Task: estimate the r2SCAN+rVV10 result for cubic Fr₂AgCmBr₆ [#225].
Answer: Cm-site μ_spin magnitude (incl. SO coupling) 6.55 μ_B

Q: What does DFT (r2SCAN) give for orthorhombic Ca₃Fe₂Sn₇ [#65]?
A: The size of the spin moment per iron atom with spin-orbit interaction included is 2.50 μ_B.

Task: estimate the r2SCAN+rVV10 result for tetragonal FrEuSb [#129].
Answer: size of the spin moment per europium atom with spin-orbit interaction included 6.89 μ_B and net spin moment with SOC 6.98 μB per formula unit

Task: estimate the DFT (r2SCAN) result for monoclinic Sr₂AmNbO₆ [#14].
Answer: size of the spin moment per americium atom with spin-orbit interaction included 5.14 μ_B and net spin moment with SOC 5.83 μB per formula unit

Task: estimate the r2SCAN+rVV10 result for monoclinic Ag₃NpCl₇ [#8].
Answer: size of the spin moment per neptunium atom with spin-orbit interaction included 2.73 μ_B and net spin moment with SOC 2.87 μB per formula unit

Q: What does r2SCAN+rVV10 give for monoclinic K₃Mg₂PuCl₉ [#12]?
A: The size of the spin moment per plutonium atom with spin-orbit interaction included is 5.22 μ_B and the net spin moment with SOC is 5.85 μB per formula unit.

Task: estimate the r2SCAN+rVV10 result for LiNpSn2Cl8 [P-1].
Answer: size of the spin moment per neptunium atom with spin-orbit interaction included 3.55 μ_B and net spin moment with SOC 3.88 μB per formula unit

Task: estimate the r2SCAN+rVV10 result for CsNpAu2Sb2 [P-3m1].
Answer: size of the spin moment per neptunium atom with spin-orbit interaction included 3.70 μ_B and net spin moment with SOC 3.93 μB per formula unit